First-principles data

| crystal | symmetry | system | theory | remark | E<sub>form</sub> [eV per atom] |
|---|---|---|---|---|---|
| rhombohedral BiScTe<sub>3</sub> | R3m, No. 160 | - | rev-vdW-DF2 | - | -0.35 |
| orthorhombic IrPTe | Pca2<sub>1</sub>, No. 29 | - | DFT-LDA | doubtful: it includes the strain energy of another functional's geometry | -0.47 |
| K₂SSb₂Se₂Te | #1 | - | r²SCAN | - | -0.77 |
| orthorhombic Pd<sub>5</sub>Sn | Cmme, No. 67 | - | BEEF-vdW | doubtful: it includes the strain energy of another functional's geometry | -0.33 |
| trigonal Ti<sub>2</sub>NbAl<sub>3</sub> | P-3m1, No. 164 | - | DFT-LDA | doubtful: it includes the strain energy of another functional's geometry | -0.28 |
| trigonal La<sub>2</sub>LuScO<sub>6</sub> | P3m1, No. 156 | - | r²SCAN | - | -3.64 |
| Fe2Ga2S5 | P-3m1 | sheet, 1 layer | r2SCAN+rVV10 | not the ground state | -0.68 |
| SrCaSCl2 | P2/m | - | r2SCAN+D3(BJ) | - | -2.70 |
| monoclinic Al<sub>3</sub>GaNPAs<sub>2</sub> | Cm, No. 8 | - | rSCAN | doubtful: it includes the strain energy of another functional's geometry | -0.67 |
| rhombohedral Sn<sub>2</sub>PtS<sub>6</sub> | R-3, No. 148 | - | r2SCAN+D3(BJ) | - | -0.59 |
| BiAs3S6 | P21/m | sheet, 1 layer | optB86b-vdW | doubtful: it includes the strain energy of another functional's geometry | -0.21 |
| rhombohedral Pt<sub>3</sub>Cu<sub>2</sub>Al<sub>2</sub> | R3m, No. 160 | - | BEEF-vdW | doubtful: it includes the strain energy of another functional's geometry | -0.33 |